MgCdZnTe3 [P3m1], neutral Cd interstitial, 24-atom cell, from the pure elements
functional: DFT-LDA
remark: doubtful: it includes the strain energy of another functional's geometry
formation energy: 1.68 eV

ordered Si0.5Sn0.25Ge0.25 [P-4m2], neutral Ge vacancy, 32-atom host supercell, chemical potentials taken from the elemental phases
functional: DFT (PBE)
remark: doubtful
formation energy: 3.28 eV